First-principles data

lead(II) selenide (space group Fm-3m), on the lattice of BaSe; PBEsol; mean nearest-neighbour distance 3.275 Å; average of the 6 shortest interatomic distances from the Pb site 3.275 Å
ZrSn3Se5Te3 (space group P3m1), on the lattice of ZrPt3Se5Te3; rev-vdW-DF2; mean nearest-neighbour distance 2.760 Å; average of the 6 shortest interatomic distances from the Sn site 2.797 Å
WMoC2 (space group R-3m), on the lattice of TaMoC2; PBEsol; mean nearest-neighbour distance 2.190 Å; average of the 6 shortest interatomic distances from the W site 2.185 Å
Mn2VSbS5, atomically thin sheet; PBEsol; mean nearest-neighbour distance 2.487 Å; thickness between the outermost atoms 11.86 Å; a-axis lattice constant 3.588 Å; mean distance between the S site and its first-shell neighbors 2.555 Å
AlBNAs (space group P-6m2), on the lattice of AlBNP; PBE+D3(BJ); mean nearest-neighbour distance 1.826 Å; average of the 3 shortest interatomic distances from the As site 1.826 Å
SnCd3Se2Te2 (space group C2/m), on the lattice of SnGe3Se2Te2; PBEsol; mean nearest-neighbour distance 2.836 Å; average of the 6 shortest interatomic distances from the Cd site 2.897 Å
ZrV3Si4 (space group Pm), on the lattice of ZrTi3Si4; PBE; mean nearest-neighbour distance 2.527 Å; average of the 7 shortest interatomic distances from the V site 2.648 Å
triniobium octachloride, atomically thin sheet; LDA; mean nearest-neighbour distance 2.433 Å; thickness between the outermost atoms 3.407 Å; a-axis lattice constant 6.588 Å; mean distance between the Cl site and its first-shell neighbors 2.451 Å
WTiS2Se2 (space group P3m1), on the lattice of WSnS2Se2; rev-vdW-DF2; mean nearest-neighbour distance 2.500 Å; average of the 6 shortest interatomic distances from the Ti site 2.515 Å
InGaAsSb (space group R3m), on the lattice of InAlAsSb; PBE; mean nearest-neighbour distance 2.639 Å; average of the 4 shortest interatomic distances from the Ga site 2.629 Å
AsSbSTe2, atomically thin sheet, +2% biaxial strain in its plane; PBE; mean nearest-neighbour distance 2.886 Å; thickness between the outermost atoms 6.545 Å; distance from antimony to the closest atom in its first coordination shell 2.920 Å; longest Sb bond length in the first coordination shell 2.984 Å
Co2Ag2AlSb (space group P3m1), on the lattice of Co2Ag2AlAs; PBE; mean nearest-neighbour distance 2.509 Å; average of the 4 shortest interatomic distances from the Sb site 2.524 Å
cubic BaZrO3 (space group Pm-3m), on the lattice of PbZrO3; PBE; mean nearest-neighbour distance 2.268 Å; average of the 12 shortest interatomic distances from the Ba site 2.963 Å
Mg6ZnO7 (space group R-3m), +1% biaxial strain in the (11-20) plane, other dimensions held; PBE; mean nearest-neighbour distance 2.136 Å; distance from oxygen to the closest atom in its first coordination shell 2.122 Å; longest O bond length in the first coordination shell 2.186 Å
SbInSe2Te, atomically thin sheet, +1% biaxial strain in its plane; PBEsol; mean nearest-neighbour distance 2.844 Å; thickness between the outermost atoms 6.541 Å; distance from antimony to the closest atom in its first coordination shell 2.801 Å; longest Sb bond length in the first coordination shell 2.986 Å
LaPt5 (space group P6/mmm), +1.8% shear strain between [1-100] and [11-20]; r2SCAN; mean nearest-neighbour distance 2.764 Å; distance from platinum to the closest atom in its first coordination shell 2.690 Å; longest Pt bond length in the first coordination shell 2.732 Å
Hf3TiN4 (space group Cmmm), +2% biaxial strain in the (100) plane, other dimensions held; r2SCAN; mean nearest-neighbour distance 2.251 Å; distance from hafnium to the closest atom in its first coordination shell 2.252 Å; longest Hf bond length in the first coordination shell 2.273 Å
NaAuClI (space group Pmm2), on the lattice of AgAuClI; PBE+D3(BJ); mean nearest-neighbour distance 2.586 Å; average of the 8 shortest interatomic distances from the Na site 2.941 Å
Fe2CoPtB4 (space group Pm), on the lattice of Fe2CoNiB4; PBEsol; mean nearest-neighbour distance 1.927 Å; average of the 7 shortest interatomic distances from the Pt site 2.188 Å
SnSeTe, sheet; PBE; mean nearest-neighbour distance 2.834 Å; thickness between the outermost atoms 3.397 Å; a-axis lattice constant 3.984 Å; average of the 6 shortest interatomic distances from the Sn site 2.861 Å
PdS2 (space group Pa-3), on the lattice of PdSe2; PBE; mean nearest-neighbour distance 2.268 Å; average of the 4 shortest interatomic distances from the S site 2.522 Å
CoWP (space group Pnma), +1.8% shear strain between [001] and [100]; PBEsol; mean nearest-neighbour distance 2.236 Å; distance from cobalt to the closest atom in its first coordination shell 2.166 Å; longest Co bond length in the first coordination shell 2.316 Å
In6Se5S, sheet, -1.2% biaxial strain in its plane; PBEsol; mean nearest-neighbour distance 2.591 Å; thickness between the outermost atoms 5.424 Å; distance from sulfur to the closest atom in its first coordination shell 2.519 Å; longest S bond length in the first coordination shell 2.519 Å
Li3Ni3TeO8 (space group R-3m), -2.4% biaxial strain in the (0001) plane, other dimensions held; PBEsol; mean nearest-neighbour distance 1.971 Å; distance from nickel to the closest atom in its first coordination shell 1.951 Å; longest Ni bond length in the first coordination shell 2.043 Å